compound; system; method; remark; shortest bond from adsorbate C to surface Rh [Å]; longest C-H bond length within the adsorbate [Å]
CH3 adsorbed on a (111) rhodium surface already carrying 7.9 CH3 per square nanometer; cell cross-section 1.01 nm^2; rev-vdW-DF2; "the layer rearranges into a higher form than its reference, and a lower one may exist; the search may have missed a lower arrangement of the layer"; 2.10; 1.10